Computed values

When Nb2NiZn3 [No. 194] is calculated with r2SCAN, the slope of ln(magnetic moment) vs. ln(volume) is 2.74 and the bulk modulus is 168 GPa.